Calculated properties

crystal	system	theory	remark	E<sub>rem</sub>, lowest value among the sites found, any ligands sourced from the surface [eV]
clean p(2×2)-reconstructed Si(100) surface with asymmetric (buckled) dimers after uptake of 13.5 I atoms/nm²	removal of one surface atom as SiI2(g), 1.18 nm² supercell	rev-vdW-DF2//r2SCAN+rVV10	not checked against measurements; a rebuilt layer, which a real surface needn't reach; an upper bound; may include the layer's own relaxation	1.08
initially clean GaAs(110) after adsorption of 5.9 Br atoms per nm²	removal of one surface atom as AsBr3(g), 1.35 nm² supercell	r2SCAN+rVV10	not checked against measurements; a rebuilt layer, which a real surface needn't reach; an upper bound	4.33
initially clean Au(100) after adsorption of 5.9 I atoms per nm²	removal of one surface atom as AuI(g), 1.34 nm² supercell	r2SCAN+rVV10	not checked against measurements; an upper bound	3.67
4H-SiC(000-1):H (one H per top C atom) following adsorption of 6.1 HCl per square nanometre	removal of one surface atom as SiCl4(g), 0.98 nm² supercell	RPBE//r2SCAN+rVV10	not checked against measurements; a rebuilt layer, which a real surface needn't reach; an upper bound; on the hexagonally stacked one of this polytype's two terraces	1.10
Cl-adsorbed diamond(100) (θ = 2.0 Cl/nm², clean starting surface: 2×1, symmetric dimers)	removal of one surface atom as CCl2(g), 1.01 nm² supercell	r2SCAN+rVV10	not checked against measurements; an upper bound; its electronic state is in doubt; r2SCAN+rVV10's magnetism here may be an artefact	9.12